{"formula": "Na3BiAs6Se12", "sg": "P-3", "xc": "HSE", "heat of formation [eV/atom]": -0.41}